Within hybrid DFT (HSE06), the (010) surface of AgCuO2 in P21/c (6.5 Å film) is found to have a calculated bandgap energy of 0.48 eV. Within hybrid DFT (HSE06), W2VSi6 in C222 is found to have an average DOS within approximately ±0.2 eV of the Fermi level of 0.214 states/eV per atom. Within DFT (r2SCAN), an AlCuCo(100) slab in P2_1/m (thickness t = 15.4 Å) is found to have a magnetization M of 0.57 μB per atom. Within DFT (LDA), a neutral indium-site vacancy in In2STe2 in Cm (35-atom cell, chemical potentials of the pure elements) (remark: doubtful: it includes the strain energy of another functional's geometry) is found to have a formation energy E_f of 2.94 eV. Nb substituting for Zr in HfZrAg2 in P4mm (25% Nb) was studied in HSE12, where its average DOS within approximately ±0.4 eV of the Fermi level equals 0.387 states/eV per atom. Within hybrid DFT (HSE06), CuAgZn4Al2Se8 in Cm is found to have a ΔE_f of -0.78 eV/atom. Within hybrid DFT (HSE06), a double perovskite YSr2SbO6(010) slab (thickness t = 8.8 Å) is found to have a valence band maximum below the vacuum level of 6.60 eV. A neutral Ag interstitial in Rb2Ag2SeTe in P-6m2 (24-atom cell) was studied in DFT (PBEsol), where its calculated energy separation between the highest filled and lowest empty states equals 0.000 eV.